Computed values

| crystal | space group | method | bulk modulus B [GPa] |
|---|---|---|---|
| Ba1 K2 Ni1 O3 | P4/mmm | r2SCAN+U | 49 |
| Se4 Tl2 Zn3 | P2/c | r²SCAN | 32 |